Task: estimate the DFT (r2SCAN) result for Ga4Al4P3As5 (Pm) (-0.8% uniaxial strain along [010]).
Answer: hole conductivity effective mass (directional harmonic mean) 0.275 m_0

Q: What does optB88-vdW give for CdSnO2 (P4/nmm) (at 0.5 GPa)?
A: The hole conductivity effective mass (directional harmonic mean) is 0.901 m_0.

Q: What does PBE+D3(BJ) give for rhombohedral BiScSe2Te (R3m)?
A: The hole conductivity effective mass (directional harmonic mean) is 0.418 m_0.

Task: estimate the rSCAN result for BaCaTi2O6 (Amm2) (-1.5% biaxial strain in the (001) plane).
Answer: hole conductivity effective mass (directional harmonic mean) 1.290 m_0

Q: What does DFT-PBE give for MgZn5O6 (P3m1) (+1.6% biaxial strain in the (10-10) plane) (remark: doubtful: the differences between the cells may be largely numerical noise or rounding)?
A: The hole conductivity effective mass (directional harmonic mean) is 0.576 m_0.

Task: estimate the DFT (LDA) result for CsYCdSe3 (Cmcm) (+2.4% shear strain between [010] and [001]).
Answer: hole conductivity effective mass (directional harmonic mean) 0.415 m_0, energy relative to the unstrained structure 0.616 meV atom⁻¹ and shear component of the stress tensor 0.285 GPa

Q: What does DFT-PBEsol give for monoclinic Ga2AlN3 (Cm)?
A: The hole conductivity effective mass (directional harmonic mean) is 0.519 m_0.

In experiments on ZnS (phase not stated), the hole mass is 0.58 m_e (300 K, zincblende and wurtzite not distinguished).
Q: What does GLLB-SC give for 6H-ZnS (P6_3mc)?
A: The hole conductivity effective mass (directional harmonic mean) is 0.446 m_0.